Simulation summary

Be2SnGeP4 (space group I-4, No. 82) was studied in DFT-r2SCAN, where its εs equals 11.3.
Within r2SCAN with spin–orbit coupling, Mg3Zr2TiN6 (space group C2/m, No. 12) (remark: The undoped crystal's own electrons and holes change the coefficient by 10 μV/K or more up to 10¹⁸ per cm³ at 900 K, and the second set's often at heavier doping and lower temperature too. Those values hang on the gap, and on giving electrons and holes the same relaxation time. r2SCAN usually makes a gap too narrow. HSE06 gives these bands a gap of 1.72 eV) is found to have an intrinsic electrical conductivity divided by the relaxation time at 600 K of 0.00022 ×10¹⁸ per Ω m s and an intrinsic electrical conductivity divided by the relaxation time at 900 K of 0.016 ×10¹⁸ per Ω m s.